DFT results

Within LDA+U, a film, in (11-20) orientation, of vanadium gallium oxide VGaO₂ (thickness ≈ 8 Å, indices referred to the ordered cell) is found to have a density of states within about 0.2 eV of the Fermi level of 0.284 states/eV per atom.